* InGaZnO₄ quenched into the amorphous state at 3 K ps⁻¹, Ga atom (bonded to 4 O at 1.81 to 1.85 Å), no defects, quench #4: LAK on r²SCAN geometries (remark: such values missed their lab check; a learned potential made the glass) NQCC C_Q for Ga-71 27.3 MHz